First-principles data

Calculations on tetragonal Rh1 Ru2 (space group No. 139) with MACE-MPA-0 (machine-learned potential) yield a formation energy per atom of 0.1 eV atom⁻¹.
With optB88-vdW, we obtain for monoclinic Pb4 S2 Se1 Te1 (space group No. 8) (remark: doubtful: it relaxed to a cell whose proportions differ from the given one's by over 8%) a formation energy per atom of -0.5 eV atom⁻¹.
With PET-MAD-S 1.6 (machine-learned potential), we obtain for cubic Ag3 Pt1 (space group No. 221) a formation energy per atom of 0.0 eV atom⁻¹.
Calculations on K2NbF4 (space group I4/mmm) with PET-MAD-S 1.6 (machine-learned potential) yield a formation energy per atom of -2.5 eV atom⁻¹.
With PBEsol, we obtain for K3InCl6 (space group R-3) a formation energy per atom of -1.7 eV atom⁻¹.
Calculations on CaAg2Ga3 (space group P6/mmm) with r2SCAN yield a formation energy per atom of -0.3 eV atom⁻¹.
With r2SCAN, we obtain for Mg2Se3S (space group Pm) a formation energy per atom of -0.9 eV atom⁻¹.
With r2SCAN, we obtain for TlAlO2 (space group P63/mmc) a formation energy per atom of -2.1 eV atom⁻¹.
With RPA@r2SCAN, we obtain for Mo2WB6 (space group R-3m) a formation energy per atom of -0.2 eV atom⁻¹.
With optPBE-vdW, we obtain for tetragonal Ge3 Sn1 (space group No. 115) a formation energy per atom of 0.0 eV atom⁻¹.
With r2SCAN+D3(BJ), we obtain for orthorhombic Ru1 V4 W1 (space group No. 65) a formation energy per atom of -0.3 eV atom⁻¹.
With HSE06+D3(BJ), we obtain for GeSnS2Te2 (space group P3m1) a formation energy per atom of -0.3 eV atom⁻¹.
Calculations on Au3Ag (space group Cmmm) with r2SCAN yield a formation energy per atom of 0.0 eV atom⁻¹.
With LDA, we obtain for cubic Hf1 Ru1 Sn1 (space group No. 216) a formation energy per atom of -0.3 eV atom⁻¹.
Calculations on cubic Cd1 In1 Ir1 Rh1 (space group No. 216) with rSCAN yield a formation energy per atom of -0.2 eV atom⁻¹.
With r2SCAN, we obtain for wakefieldite (yttrium vanadate) a formation energy per atom of -3.3 eV atom⁻¹.
With GAM, we obtain for triclinic As1 Ga4 In2 N1 P4 (space group No. 1) a formation energy per atom of -0.2 eV atom⁻¹.
With LAK, we obtain for tetragonal Ag1 Cu1 Ti2 (space group No. 99) a formation energy per atom of 0.0 eV atom⁻¹.
Calculations on B5As2Sb3 (space group Imm2) with PET-OMat-S (machine-learned potential) yield a formation energy per atom of 0.3 eV atom⁻¹.
Calculations on tetragonal Al1 Ga1 K2 O4 (space group No. 82) with PBEsol yield a formation energy per atom of -2.2 eV atom⁻¹.
Calculations on rhombohedral Bi2 Lu1 Na1 O6 (space group No. 146) with r2SCAN yield a formation energy per atom of -1.9 eV atom⁻¹.
Calculations on orthorhombic Al3 Ba2 Sn1 (space group No. 25) with PET-OMat-S (machine-learned potential) yield a formation energy per atom of -0.3 eV atom⁻¹.
Calculations on tetragonal Br6 In1 Se1 Tl1 (space group No. 82) with PET-OMat-S (machine-learned potential) yield a formation energy per atom of -0.6 eV atom⁻¹.
Calculations on MoIrGeSi (space group P4mm) with PET-OMat-S (machine-learned potential) yield a formation energy per atom of -0.1 eV atom⁻¹.
With HSE06, we obtain for tetragonal Ca1 Si1 Sr1 (space group No. 131) (remark: doubtful: it includes the strain energy of another functional's geometry) a formation energy per atom of -0.4 eV atom⁻¹.
With vdW-DF-C09, we obtain for orthorhombic Al3 Bi2 Ga3 P4 (space group No. 25) (remark: doubtful: it includes the strain energy of another functional's geometry) a formation energy per atom of -0.2 eV atom⁻¹.
Calculations on hexagonal Cr1 Ir3 Mn3 V1 (space group No. 187) with PBEsol yield a formation energy per atom of -0.2 eV atom⁻¹.
Calculations on monoclinic Ba2 Ca1 Mg1 N8 (space group No. 5) with PBEsol yield a formation energy per atom of -0.4 eV atom⁻¹.
Calculations on Mg2HfTaN4 (space group P2/m) with SCAN (remark: doubtful: it includes the strain energy of another functional's geometry) yield a formation energy per atom of -1.5 eV atom⁻¹.
With PBEsol, we obtain for orthorhombic Al2 B1 Ga1 P4 (space group No. 38) a formation energy per atom of -0.3 eV atom⁻¹.
With r2SCAN+rVV10, we obtain for cubic Cu3 Ru1 (space group No. 221) a formation energy per atom of 0.3 eV atom⁻¹.
With HSE06, we obtain for CaScAu2Ga2 (space group P-3m1) a formation energy per atom of -0.8 eV atom⁻¹.